DFT results

Compound, Symmetry, Theory, Volume [Å3/atom]
Ti4MoPd3, "P4/mmm, No. 123", DFT-PBEsol, 15.3